DFT results

Within optB88-vdW//rev-vdW-DF2, the reaction Ir(C2H4)2(acac)* → Ir(C2H4)(acac)* + C2H4* on Ir(111) precovered with 15.5 Zn per nm² (1.61 nm² cell, acac: acetylacetonate) (remark: the same calculation in rev-vdW-DF2 missed its lab check on clean surfaces' barriers) is found to have an activation barrier relative to the adsorbed reactant of 0.83 eV and a transition-state energy relative to the gas-phase reactant of -0.24 eV.